First-principles data

HSE gives LiBS2 (lithium metathioborate) [Pna21, #33] a calculated minimum direct band gap of 4.52 eV.
HSE gives InSiAsO6 [P-31c, #163] a calculated minimum direct band gap of 4.98 eV, a calculated band gap with SOC of 4.77 eV, a ρ_calc of 5.85 g/cm³ and an energy relative to competing phases of 35 meV atom⁻¹.
r²SCAN predicts that Zn3SiAs2S2 [P-4m2, #115] has a calculated minimum direct band gap of 1.14 eV.
r²SCAN+rVV10 gives As7I3 [P-3, #147] a calculated minimum direct band gap of 0.97 eV.
HSE predicts that LiSiAsTe [Pca21, #29] has a calculated minimum direct band gap of 2.31 eV and a calculated band gap with SOC of 1.80 eV.
r²SCAN predicts that SrNaAs [P-62m, #189] has a calculated minimum direct band gap of 1.46 eV.
HSE predicts that BeSb2 [C2/c, #15] has a calculated minimum direct band gap of 0.73 eV and a calculated band gap with SOC of 0.42 eV.
HSE predicts that Ba3PO4N [P21/c] has a calculated minimum direct band gap of 4.67 eV and a calculated band gap with SOC of 4.63 eV.
HSE predicts that CaHg3Cd3O7HCl [C2/m, #12] has a calculated minimum direct band gap of 1.70 eV.
HSE gives gasparite-(La) (lanthanum orthoarsenate) a calculated minimum direct band gap of 6.51 eV, a calculated band gap with SOC of 6.41 eV, a ρ_calc of 5.53 g/cm³ and an energy relative to competing phases of -168 meV atom⁻¹.
HSE06+D3 predicts that HgSO3F2 [P21/c, #14] has a calculated minimum direct band gap of 3.59 eV, a calculated band gap with SOC of 3.41 eV, a ρ_calc of 5.66 g/cm³ and an energy relative to competing phases of 9 meV atom⁻¹.
HSE gives Mg2NiO3 [P4/mmm] a calculated minimum direct band gap of 5.32 eV, a ρ_calc of 4.68 g/cm³ and an energy relative to competing phases of 7 meV atom⁻¹.